Computed values

perovskite SrTiO3 with 2 interstitial H and 1 Sr vacancy in 4 formula units, lowest arrangement found, stress-free, space group Cm, pseudocubic axes a ≤ b ≤ c, single domain at 0 K and fixed strain
functional: PBEsol
remark: the same calculation in r2SCAN+rVV10 missed its lab check; seems to include a switch that may be irreversible; the cell is polar, so this may be a frozen ferroelectric's response; omits the quantum motion that keeps real SrTiO3 non-polar
effective dielectric constant along the b axis over a ±1 MV/cm field range: 259
induced polarization along b at 1 MV/cm (stiffer sense): 5.66 μC cm⁻²
charged energy density for a b-axis field of 1 MV/cm with the dielectrically stiffer polarity: 2.57 J/cm³
field-induced polarization at 1 MV/cm along b in the softer sense: 40.03 μC cm⁻²
energy stored per unit volume in a 1 MV/cm field along the softer of the ±b directions: 3.30 J/cm³